Crystal; Space group; Case; Method; Remark; Result
ordered Hg0.25Zn0.75S0.75Se0.25; P3m1, no. 156; -; optB88-vdW; -; "hole effective mass (harmonic mean over directions) 0.267 mₑ; G_VRH 22.78 GPa; Young's modulus (Voigt–Reuss–Hill average) 60.74 GPa; stiffness matrix element C11 88.69 GPa; stiffness matrix element C12 45.90 GPa"
ordered Cd0.5Mg0.5Ga2O4; F-43m, no. 216; +1% biaxial strain in the (001) plane; PBE+D3; doubtful; hole effective mass (harmonic mean over directions) 1.043 mₑ
MgBa2Ge2O7; P-421m, no. 113; -; LDA; -; hole effective mass (harmonic mean over directions) 7.515 mₑ
zinc dichloride (ZnCl2); R-3m, no. 166; -; LDA+SOC; doubtful; hole effective mass (harmonic mean over directions) 1.672 mₑ